First-principles data

Pb5Ge3O8 in No. 8 by hybrid DFT (HSE06) => average distance from the Ge site to its 6 nearest neighbors 2.521 angstrom
GeSn2S4Se2 in No. 12 by HSE06+D3 => average distance from the Ge site to its 6 nearest neighbors 2.510 angstrom
Cd4GeSiO8 in No. 10 by hybrid DFT (HSE06) => average distance from the Ge site to its 6 nearest neighbors 1.926 angstrom
Ge2SnSSe5 in No. 8 by r2SCAN+D3(BJ) => average distance from the Ge site to its 6 nearest neighbors 2.543 angstrom
Nb2Hf2Ge3 in No. 12 by DFT (r2SCAN) => average distance from the Ge site to its 6 nearest neighbors 2.696 angstrom
ZrHf2GeO8 in No. 12 by DFT (r2SCAN) => average distance from the Ge site to its 6 nearest neighbors 1.928 angstrom
Ge5S2Se8 in C2/m by r2SCAN+rVV10 => average distance from the Ge site to its 6 nearest neighbors 2.528 angstrom
Ge4Sn2S3Se3 in No. 8 by DFT-PBEsol => average distance from the Ge site to its 6 nearest neighbors 2.785 angstrom
GeMnSe4 in C2/m by r2SCAN+rVV10 => average distance from the Ge site to its 6 nearest neighbors 2.547 angstrom
GeO2 in No. 12 by DFT (r2SCAN) => average distance from the Ge site to its 6 nearest neighbors 1.898 angstrom
PdGeS4 in No. 10 by rev-vdW-DF2 => average distance from the Ge site to its 6 nearest neighbors 2.425 angstrom
ordered Ge2Se2.5S0.5 in No. 12 by DFT-PBEsol => average distance from the Ge site to its 6 nearest neighbors 2.617 angstrom